{"compound": "RuCo₃PdSi₁₀", "space_group": "Imm2, no. 44", "method": "MACE-MPA-0 (machine-learned potential)", "bulk elastic modulus [GPa]": 167}
{"compound": "TaNbO5", "space_group": "P2/m", "system": "+1% biaxial strain in the (100) plane", "method": "PBEsol", "calculated band-gap energy [eV]": 1.73}